DFT results

## bare W(110), reaction [C2H6N]* + AlMe2(OiPr) → Me* + [C2H6N]AlMe(OiPr) (AlMe2(OiPr) = isopropoxodimethylaluminium) at a full inhibitor layer of bis(dimethylamino)dimethylsilane (bound by SiMe2(NMe2)2 → SiC4H12N* + C2H6N*; 1.3 per nm²), 1.48 nm² cell
r2SCAN+rVV10 results
reacting Al-N distance at the transition state: 3.10 Å
reacting Al-C distance at the transition state: 2.26 Å
reacting C-W distance at the transition state: 3.93 Å
reacting N-W distance at the transition state: 2.29 Å